[PBEsol] PbCdSTe in R3m: lowest optical phonon at the zone centre (negative if imaginary) = 64.01 cm⁻¹